Computed values

With GGA-PBEsol, we obtain for a neutral O monovacancy (site 2 of 3) in Co₃Se₄O₁₀Cl₂ in C2/m (38 atoms per supercell) a net spin moment of the cell of 18 μB and a largest spin moment on one atom of 2.487 μB.